## Cl adatom on Si-precovered (5.9 per nm²), Si-terminated Mo₃Si(110), 1.35 nm² cell
r²SCAN+rVV10//rev-vdW-DF2 results
remark: the same calculation in rev-vdW-DF2 missed its lab check on clean surfaces
adsorption energy (negative if bound): -2.85 eV
change in adsorption energy from the clean surface (positive if weaker): 0.50 eV